We ran TASK on interstitial O near the interface of SiO2 on Si(111) (0.7 Å into the Si from interface 1, bonded to 2 Si at charge 0, bonded to 2 Si at charge -2) (remark: one site in one model; one charge is only metastable; its rebonding leaves an atom further out short of a bond; the same calculation in HSE06 missed its lab check) and found that its (0/-1) charge transition level above the Si VBM is 3.61 eV, its (0/-2) charge transition level above the Si VBM is 2.43 eV and its (-1/-2) charge transition level above the Si VBM is 1.24 eV.